| formula | functional | remark | result |
|---|---|---|---|
| Ag(100)/1L-GeSe contact | r²SCAN+rVV10 | - | unrelaxed work of separation 0.912 J/m²; spacing 2.65 Å; work function of the contact 4.27 eV; change of vacuum level on adding the sheet -0.0804 eV |
| RhGe/Ge(111) | r²SCAN with HSE06 band edges | - | electron barrier 0.725 eV; hole barrier -0.0724 eV |
| CaSnO₃–YScO₃ heterointerface, pseudomorphic on Ba₀.₅Sr₀.₅TiO₃(001) | a dielectric-dependent hybrid + SOC | this method failed a lab check: barrier for electrons | electron barrier from the first layer into the second 2.60 eV |
| TiIr₃(110)/GeSe(001) | r²SCAN+rVV10 | this method failed a lab check: work of separation | work of separation 3.09 J/m² |
| Cmc21 SrBi2Ta2O9(100) on R-3 La4Ti3O12(10-14) | r²SCAN+rVV10 with HSE06 band edges | - | valence offset (film less substrate) 0.0279 eV; conduction offset (film less substrate) -0.732 eV |
| P42/nmc Zn3P2(001) on I-4 Cu2ZnSnS4(001) | r²SCAN+rVV10 with HSE06 band edges | - | valence offset (film less substrate) 0.381 eV; conduction offset (film less substrate) 0.223 eV |
| Mo(110)/BaHfN₂(001) | r²SCAN+rVV10 | this method failed a lab check: work of separation | work of separation 0.827 J/m² |
| cubic HfO₂(110)/YAlO₃(100) heterojunction | r²SCAN+rVV10 with HSE06 band edges | - | valence offset (film less substrate) 1.45 eV; conduction offset (film less substrate) -0.478 eV |
| t-ZrO₂(001)/DyCl₃(001) heterojunction, lattice match 2 | r²SCAN+rVV10 with HSE06 band edges | 4f levels left out | valence offset (film less substrate) -1.15 eV; conduction offset (film less substrate) -0.241 eV |
| SrGeTeO₆(0001)/CaMg₂N₂(0001) | r²SCAN+rVV10 | - | work of separation 0.924 J/m²; shortest distance across 2.02 Å; interface dipole -1.47 eV |
| Nb₃Au(100)/MgS(100) | r²SCAN+rVV10 | - | shortest distance across 2.77 Å; interface dipole 1.83 eV |
| In(101) deposited on Ga-terminated 211 MAX-type Ti₂GaC(0001) | r²SCAN+rVV10 | - | work of separation 1.43 J/m²; work of adhesion (at most twice the metal's surface energy) 1.03 J/m²; contact angle 0 degrees; spacing 2.49 Å |
| NaCl(100)/Ga₂Te₅(101) | r²SCAN+rVV10 | - | work of separation 0.170 J/m²; shortest distance across 3.19 Å; interface dipole -0.0857 eV |
| I-42d AgInSe2(110) on R-3m RbNdS2(10-14), fit 2 | r²SCAN+rVV10 with HSE06 band edges | 4f levels left out | valence offset (film less substrate) 0.807 eV; conduction offset (film less substrate) -1.39 eV |
| RuTe₂(100)/CaSe(100) | r²SCAN+rVV10 | - | work of separation 0.355 J/m²; shortest distance across 3.33 Å; interface dipole 0.358 eV |
| P43212 Y2Ge2O7(100) on P63mc CdSe(10-10) | r²SCAN+rVV10 with HSE06 band edges | - | valence offset (film less substrate) -3.17 eV; conduction offset (film less substrate) 1.20 eV |
| InI(111)/Cu₂GeSe₃(010) heterojunction | r²SCAN+rVV10 with HSE06 band edges | - | valence offset (film less substrate) 0.115 eV; conduction offset (film less substrate) 1.05 eV |
| Fm-3m Au(110) on Fm-3m Rb2SnCl6(110) | r²SCAN+rVV10 with HSE06 band edges | this method failed a lab check: a barrier's change between two metals on one substrate | electron barrier 0.211 eV; hole barrier 3.56 eV |
| Au(100)/ScN(100) | r²SCAN+rVV10 | - | shortest distance across 2.33 Å; interface dipole 1.60 eV |
| Ge₀.₇₁₈₇₅Si₀.₂₈₁₂₅–Sn₀.₀₉₃₇₅Si₀.₉₀₆₂₅ heterointerface, pseudomorphic on Ge(001) | HSE06 + SOC | - | electron barrier from the first layer into the second -0.468 eV; calculated first layer's gap 0.774 eV |
| YB₆(110)/Bi₄Si₃O₁₂(110) | r²SCAN+rVV10 | this method failed a lab check: work of separation | work of separation 1.59 J/m² |
| Pd(111)/LiRhO₂(0001) | r²SCAN+rVV10 | this method failed a lab check: work of separation | work of separation 0.934 J/m² |
| BaSnF₆(112̄0)/cubic C(111) | r²SCAN+rVV10 | - | shortest distance across 2.69 Å |
| hexagonal La(0001)/BaMg₂As₂(0001) | r²SCAN+rVV10 | - | shortest distance across 3.12 Å; interface dipole 0.578 eV |